| formula | symmetry | system | functional | remark | transition level above valence band (+3/+2) [eV] | transition level below conduction band (+3/+2) [eV] | transition level above valence band (+2/+1) [eV] | transition level below conduction band (+2/+1) [eV] | transition level above valence band (+1/0) [eV] | transition level below conduction band (+1/0) [eV] |
|---|---|---|---|---|---|---|---|---|---|---|
| ScWN3 | R3c | W-on-Sc antisite defect (W_Sc) | r2SCAN with HSE06 band edges | further charges may be stable | 2.42 | 0.02 | 2.43 | 0.01 | 2.44 | 0.00 |